Within r2SCAN with HSE06 band edges, V_Si in Pt2SiSnTi2 [Pm] (site 1a at 0.25 0 0.24) (remark: further charges may be stable) is found to have a photoluminescence linewidth at 300 K for recombination of a conduction-band electron with the defect in charge state 0 of 0.18 eV.

Within r2SCAN with HSE06 band edges, F_O in Hf2MgO5 [Cmcm] (site 8f at 0 0.05 0.11) is found to have a FWHM at 300 K of the luminescence from hole capture by a centre of charge 0 of 0.73 eV.

Al vacancy in Ca11Al14O32 [C2] (site 2a at 0 0.74 0) was studied in r2SCAN with HSE06 band edges (remark: further charges may be stable), where its photoluminescence linewidth at 300 K for recombination of a conduction-band electron with the defect in charge state 0 equals 0.65 eV.

Within r2SCAN with HSE06 band edges, N_S in Al2Ga3P3S3 [Pmm2] (site 2h at 0.5 0.34 0.73) (remark: further charges may be stable) is found to have a photoluminescence linewidth at 300 K for recombination of a conduction-band electron with the defect in charge state 0 of 0.47 eV.

Te_i in CdTe was studied in HSE, where its photoluminescence linewidth at 300 K for recombination of a conduction-band electron with the defect in charge state +1 equals 0.25 eV.

Within r2SCAN+rVV10 with HSE06 band edges, V on Ge's site in Ge2SeS [Pmc21] (site 2b at 0.5 0.36 0.25) (remark: further charges may be stable) is found to have a FWHM at 300 K of the luminescence from hole capture by a centre of charge -2 of 0.29 eV.

Within HSE, V_Ga in 3R-GaSe (site 3a at 0 0 0.1) (remark: further charges may be stable) is found to have a FWHM at 300 K of the luminescence from hole capture by a centre of charge -2 of 0.36 eV.

Within r2SCAN with HSE06 band edges, V on Cu's site in delafossite CuInO2 [R-3m] (remark: further charges may be stable) is found to have a photoluminescence linewidth at 300 K for recombination of a conduction-band electron with the defect in charge state +2 of 0.36 eV.